| compound | symmetry | method | remark | B/G ratio | longitudinal sound velocity [km/s] | transverse speed of sound [km/s] | average sound velocity [km/s] | θ_D [K] | minimum lattice thermal conductivity [W m-1 K-1] |
|---|---|---|---|---|---|---|---|---|---|
| monoclinic Zr2Au6In | No. 12 | r2SCAN | metallic, and in good metals electrons carry most of the heat | 4.02 | 3.63 | 1.57 | 1.77 | 199 | 0.53 |
| In3ZrF7 | P1 | r2SCAN+rVV10 | - | 1.78 | 2.77 | 1.57 | 1.75 | 200 | 0.49 |